Calculated properties

Crystal  System  Method  Ga-O Wiberg bond order (bond to the leaving group)  IAO net charge q(Ga) of the central atom [e]  IAO charge q(O) of the leaving atom [e]
second TS in the aqueous Ga-O bond-breaking reaction between HCl and the GaCl2(H2O)-OGa(OH)2(H2O) cluster model of Ga2O3  3 further explicit waters, etchant at 1 mol/L, its parts already together, a path on which the metal first binds the new group; at this point: Ga-O breaks  ωB97M-V/SMD//B3LYP-D4  0.11  0.90  -0.88